First-principles data

Calculations on an In atom (with a share of the trapped electrons; neighbours O at 2.07, 2.07, 2.23 and 2.47 Å; nearest metal In at 2.84 Å; 1.63 Å from the defect) at an O vacancy with one H 2.1 Å away (charge -1; as H on metal; the missing O was bonded to 3 In; the metals nearest to the vacant site are In at 1.6 Å, In at 1.8 Å, In at 2.1 Å, In at 3.6 Å and In at 3.8 Å) in In2O3 (amorphous) with r²SCAN (remark: not checked against measurements; a learned potential made the glass; it may ionize in a larger cell; metals trap two of the electrons, and in HSE06 such forms are almost never as stable as charge +1; without the cell's charged background, about 0.2 eV higher per unit of positive charge; with the core hole its sign may differ) yield a ΔEB(In 1s, initial state) with respect to the pristine-film In average of 0.16 eV and an initial-state indium 1s core-electron binding energy minus that of the same atom without the defect of 0.34 eV.

With r²SCAN, we obtain for an In atom (with a share of the trapped electrons; neighbours O at 2.11, 2.21, 2.27 and 2.59 Å; H at 2.08 Å; nearest metal In at 2.84 Å; 1.55 Å from the defect) at an O vacancy holding one H (charge -1; as H on metal; the missing O was bonded to 2 In and 1 Zn; nearest metals In at 1.5 Å, In at 1.8 Å, Zn at 2.1 Å, Ga at 3.3 Å and Zn at 3.5 Å) in reduced-density amorphous InGaZnO4 (ρ = 5.24 g cm⁻³) (remark: not checked against measurements; a learned potential made the glass; it may ionize in a larger cell; metals trap two of the electrons, and in HSE06 such forms are almost never as stable as charge +1; without the cell's charged background, about 0.2 eV higher per unit of positive charge; with the core hole its sign may differ) a ΔEB(In 1s, initial state) with respect to the pristine-film In average of 0.34 eV and an initial-state indium 1s core-electron binding energy minus that of the same atom without the defect of 0.58 eV.

Calculations on an In atom (bonded to 5 O; 3.12 Å from the defect) at an O vacancy holding two H (charge 0; as two H on metals; the missing O was bonded to 4 In; nearest metals In at 2.2 Å, In at 2.2 Å, In at 2.3 Å, In at 2.4 Å and Ga at 3.7 Å) in amorphous In-Ga oxide (In:Ga = 2:1) with r²SCAN (remark: not checked against measurements; a learned potential made the glass; with the core hole its sign may differ) yield a ΔEB(In 1s, initial state) with respect to the pristine-film In average of -0.29 eV and an initial-state indium 1s core-electron binding energy minus that of the same atom without the defect of 0.08 eV.

Calculations on an In atom (bonded to 6 O; 2.68 Å from the defect) (the lower in shift of 2 such) at interstitial H (charge +1; as a hydroxyl; nearest metals In at 2.6 Å, In at 2.7 Å, In at 2.7 Å, In at 3.0 Å and In at 3.1 Å) in amorphous In-Ga-Zn-O (In:Ga:Zn = 4:1:1) with r²SCAN (remark: not checked against measurements; a learned potential made the glass; without the cell's charged background, about 0.2 eV higher per unit of positive charge; with the core hole its sign may differ) yield a ΔEB(In 1s, initial state) with respect to the pristine-film In average of -0.14 eV and an initial-state indium 1s core-electron binding energy minus that of the same atom without the defect of 0.41 eV.

With r²SCAN, we obtain for an In atom (bonded to 6 O; 3.81 Å from the defect) at an O vacancy (charge +2; the missing O was bonded to 4 In; nearest metals In at 2.4 Å, In at 2.4 Å, In at 2.6 Å, In at 2.7 Å and Ga at 3.3 Å) in amorphous In-Ga-Zn-O (In:Ga:Zn = 3:2:1) (remark: not checked against measurements; a learned potential made the glass; includes a lasting rearrangement of the glass; without the cell's charged background, about 0.2 eV higher per unit of positive charge; with the core hole its sign may differ) a ΔEB(In 1s, initial state) with respect to the pristine-film In average of 0.35 eV and an initial-state indium 1s core-electron binding energy minus that of the same atom without the defect of 0.04 eV.

Calculations on an In atom (bonded to 5 O; to 6 O without the defect; 2.54 Å from the defect) at an O vacancy (charge +2; the missing O was bonded to 4 In; nearest metals In at 2.1 Å, In at 2.3 Å, In at 2.5 Å, In at 2.6 Å and In at 3.3 Å) in amorphous In-Zn oxide (In:Zn = 2:1) with r²SCAN (remark: not checked against measurements; a learned potential made the glass; without the cell's charged background, about 0.2 eV higher per unit of positive charge; with the core hole its sign may differ) yield a ΔEB(In 1s, initial state) with respect to the pristine-film In average of 0.23 eV and an initial-state indium 1s core-electron binding energy minus that of the same atom without the defect of 0.27 eV.

With r²SCAN, we obtain for an In atom (bonded to 5 O; 3.47 Å from the defect) at interstitial H (charge +1; as a hydroxyl; nearest metals Zn at 2.3 Å, Ga at 2.6 Å, Ga at 2.7 Å, In at 2.9 Å and Zn at 2.9 Å) in amorphous In-Ga-Zn-O (In:Ga:Zn = 1:1:4) (remark: not checked against measurements; a learned potential made the glass; without the cell's charged background, about 0.2 eV higher per unit of positive charge; with the core hole its sign may differ) a ΔEB(In 1s, initial state) with respect to the pristine-film In average of -0.12 eV and an initial-state indium 1s core-electron binding energy minus that of the same atom without the defect of 0.05 eV.

With r²SCAN, we obtain for an In atom (with a share of the trapped electrons; neighbours O at 2.06, 2.22, 2.22 and 2.25 Å; nearest metal In at 2.84 Å; 2.06 Å from the defect) at an O vacancy with one H 2.9 Å away (charge -1; as H on metal; the missing O was bonded to 2 Ga and 1 Zn; the metals nearest to the vacant site are In at 2.1 Å, In at 2.1 Å, Zn at 2.2 Å, Zn at 3.3 Å and Ga at 3.4 Å) in amorphous In-Ga-Zn oxide (In:Ga:Zn = 2:1:2) (remark: not checked against measurements; a learned potential made the glass; it may ionize in a larger cell; metals trap two of the electrons, and in HSE06 such forms are almost never as stable as charge +1; includes a lasting rearrangement of the glass; without the cell's charged background, about 0.2 eV higher per unit of positive charge; with the core hole its sign may differ) a ΔEB(In 1s, initial state) with respect to the pristine-film In average of 0.25 eV and an initial-state indium 1s core-electron binding energy minus that of the same atom without the defect of 0.40 eV.